Computed values

According to DFT-r2SCAN, the Zr3FeAl5 (10-10) surface (P-3m1) has a surface energy of 1.88 J/m2.